Simulation summary

CsAl3 (I-4m2) was studied in DFT-HSE06, where its theoretical least direct gap equals 0.49 eV. Within DFT-r2SCAN, Cs3InSe3 (P6_3/m) is found to have a theoretical least direct gap of 2.33 eV. Ag3GaTe2I2 (P-4m2) was studied in DFT-HSE06, where its theoretical least direct gap equals 1.01 eV. Li4LaAsI4 (I4/mmm) was studied in r2SCAN+rVV10, where its theoretical least direct gap equals 0.52 eV. Within DFT-HSE06, Sr2GaSbO6 (R3) is found to have a theoretical least direct gap of 5.18 eV, a density of 5.58 g/cm³ and an energy above competing phases of 76 meV/atom. As measured, Sr2GaSbO6 (tetragonal, I4/m) has a density of 6.22 g/cm³. Within DFT-HSE06, Sr3Au2O6 (P1) is found to have a theoretical least direct gap of 2.71 eV. RbReO2Cl4 (P1) was studied in DFT-HSE06, where its theoretical least direct gap equals 2.48 eV. Within DFT-HSE06, YSbO2I2 (Cm) is found to have a theoretical least direct gap of 3.43 eV. YScBr6 (R3) was studied in DFT-HSE06, where its theoretical least direct gap equals 4.69 eV. Within DFT-HSE06, Rb2Po2O5 (P2_1/c) is found to have a theoretical least direct gap of 2.07 eV. Sn2OS (P4/nmm) was studied in DFT-HSE06, where its theoretical least direct gap equals 1.74 eV. Within DFT-HSE06, Ca2BCF3 (P4/nbm) is found to have a theoretical least direct gap of 1.91 eV.